Calculations on a V_Se (q = 0) center in rock-salt LaSe (Fm-3m) (32-atom supercell, La-rich conditions) with rev-vdW-DF2 (remark: doubtful: it includes the strain energy of another functional's geometry) yield a formation energy E_f of 0.3 eV.

Calculations on a neutral O interstitial in ScPb2TaO6 (Amm2) (30-atom cell, from the pure elements) with GGA-PBEsol yield a formation energy E_f of 0.7 eV.

With PET-MAD-S 1.6 (machine-learned potential), we obtain for a V_Se (q = 0) center (site 3 of 7) in TiZr3SSe7 (P3m1) (relative to the pure elements, supercell of 36 atoms) (remark: doubtful: it includes the strain energy of another functional's geometry) a formation energy E_f of 2.8 eV.

With r2SCAN meta-GGA, we obtain for a V_Al (q = 0) center in ScAlN2 (R3m) (relative to the pure elements, supercell of 28 atoms) a formation energy E_f of 8.5 eV.